Calculated properties

We ran r2SCAN+rVV10 on an O atom (bonded to H and C; donating an H bond to O) of intact adsorbed acetic acid on amorphous Ta₂O₅ surface at a coverage of 4.7 OH per nm² (coverage 0.79 per nm²) (remark: one small patch, and a learned potential made the glass; the surface is metastable, as it has a lower form; at best metastable, as a reacted form is lower) and found that its bond length O-H is 1.00 Å, its bond length O-C is 1.31 Å, its hydrogen-bond length from H to its acceptor (donated to O) is 1.68 Å and its height above the adsorbate-free surface's top heavy atom is -1.6 Å.

We ran r2SCAN+rVV10 on a surface O atom (bonded to H and 2 Al; donating an H bond to O; level with the adsorbate-free surface's top heavy atom) beside reacted acetic acid (split into C2H3O2 (on Al) and H (on O)) on clean amorphous Al₂O₃ (coverage 0.90 per nm²) (remark: one small patch, and a learned potential made the glass; other products may be lower) and found that its bond length O-H is 1.02 Å, its shortest bond length O-Al is 1.80 Å, its longest bond length O-Al is 1.87 Å and its hydrogen-bond length from H to its acceptor (donated to O) is 1.58 Å.

When a surface O atom (bonded to H and Si, and to In of the adsorbate; 0.1 Å above the adsorbate-free surface's top heavy atom) beside the adsorbed product of the step O-InMe2* → O-In(CH2)* + CH4 (earlier: InMe3 binds at O-H and loses Me as CH4) on α-cristobalite SiO₂(101) slab with single (Q3) silanols at a coverage of 4.9 nm⁻² (coverage 0.61 per nm²) is calculated with r2SCAN+rVV10 (remark: the product may have lower forms), the bond length O-H is 0.96 Å, the bond length O-Si is 1.65 Å and the bond length O-In (to the adsorbate) is 2.43 Å.

We ran r2SCAN+rVV10 on an O atom (bonded to H and C) of intact adsorbed HCOOH on adsorbate-free Pd (111) facet (coverage 0.95 per nm²) and found that its bond length O-H is 1.01 Å, its bond length O-C is 1.30 Å and its height above the adsorbate-free surface's top heavy atom is 2.9 Å.

We ran r2SCAN+rVV10 on a surface O atom (bonded to H and 3 La; donating an H bond to O; 0.4 Å above the adsorbate-free surface's top heavy atom) beside reacted HCOOH (split into CHO2 (on La) and H (on O)) on bare (0001)-oriented slab of hexagonal La₂O₃ (coverage 0.83 per nm²) (remark: other products may be lower) and found that its bond length O-H is 0.97 Å, its shortest bond length O-La is 2.54 Å, its longest bond length O-La is 2.61 Å and its hydrogen-bond length from H to its acceptor (donated to O) is 2.23 Å.

We ran r2SCAN+rVV10 on an O atom (in CH4GaO; bonded to H and Ga; accepting an H bond from O, donating an H bond to O) of the adsorbed product of the step O-GaMe2* + H2O → O-GaMe(OH)* + CH4 (earlier: GaMe3 binds at O-H and loses Me as CH4) on hydroxylated rutile SnO2(110), with 4.7 terminal OH and 4.7 bridging OH per nm² (coverage 0.78 per nm²) (remark: the product may have lower forms) and found that its bond length O-H is 0.99 Å, its bond length O-Ga is 1.84 Å, its hydrogen-bond length from H to its acceptor (accepted from O) is 1.35 Å, its hydrogen-bond length from H to its acceptor (donated to O) is 1.69 Å and its height above the adsorbate-free surface's top heavy atom is 1.1 Å.

When a surface O atom (bonded to H and Ga, and to Zn of the adsorbate; level with the adsorbate-free surface's top heavy atom) beside the adsorbed product of the step O-H* + ZnEt2 → O-ZnEt* + C2H6 on GaAs(110) with one OH adsorbed at each top-layer Ga site and one H at each top-layer As site (coverage 0.74 per nm²) is calculated with r2SCAN+rVV10 (remark: the surface is metastable, as it has a lower form; the product may have lower forms), the bond length O-H is 0.96 Å, the bond length O-Ga is 1.85 Å and the bond length O-Zn (to the adsorbate) is 2.21 Å.

We ran r2SCAN+rVV10 on a surface O atom (bonded to H and 2 Zn; accepting an H bond from O; 0.2 Å above the adsorbate-free surface's top heavy atom) beside intact adsorbed SiHCl3 on hydroxyl-terminated wurtzite ZnO(0001) with bridging OH at a surface density of 5.6 nm⁻² (coverage 0.92 per nm²) (remark: the slab has an unscreened polarization field; at best metastable, as a reacted form is lower; a bond of the surface opens) and found that its bond length O-H is 0.96 Å, its shortest bond length O-Zn is 2.07 Å, its longest bond length O-Zn is 2.13 Å and its hydrogen-bond length from H to its acceptor (accepted from O) is 1.59 Å.

When an O atom (bonded to H and C) of intact adsorbed EtCOOH on adsorbate-free Co (0001) facet (coverage 1.19 per nm²) is calculated with r2SCAN+rVV10, the bond length O-H is 1.00 Å, the bond length O-C is 1.31 Å and the height above the adsorbate-free surface's top heavy atom is 3.1 Å.

When an O atom (bonded to H and Si, and to Hf of the surface; donating an H bond to O) of intact adsorbed SiMe3(OH) on amorphous HfO₂ surface at a coverage of 6.7 OH per nm² (coverage 0.84 per nm²) is calculated with r2SCAN+rVV10 (remark: one small patch, and a learned potential made the glass), the bond length O-H is 1.01 Å, the bond length O-Si is 1.68 Å, the bond length O-Hf (to the surface) is 2.32 Å, the hydrogen-bond length from H to its acceptor (donated to O) is 1.68 Å and the height above the adsorbate-free surface's top heavy atom is -0.9 Å.

We ran r2SCAN+rVV10 on a surface O atom (bonded to H and Zr; 0.4 Å above the adsorbate-free surface's top heavy atom) beside intact adsorbed SiMe3(OMe) on hydroxylated (1̄11) surface of monoclinic ZrO₂ with 4.5 bridging OH groups per nm² (coverage 0.75 per nm²) (remark: a bond of the surface opens) and found that its bond length O-H is 0.96 Å and its bond length O-Zr is 2.04 Å.

We ran r2SCAN+rVV10 on a surface O atom (bonded to H, and to Al of the adsorbate; accepting an H bond from O; 0.9 Å above the adsorbate-free surface's top heavy atom) beside reacted AlEt3 (split into C4H11AlO (with OH from the slab, with no bond to the surface) and C2H5 (on Si)) on OH/H-terminated Si₀.₅Ge₀.₅(100) (OH on Si and H on Ge of each dimer, alternating sides along the row) (coverage 0.82 per nm²) (remark: one random arrangement of the alloy; other products may be lower) and found that its bond length O-H is 0.97 Å, its bond length O-Al (to the adsorbate) is 1.73 Å and its hydrogen-bond length from H to its acceptor (accepted from O) is 1.63 Å.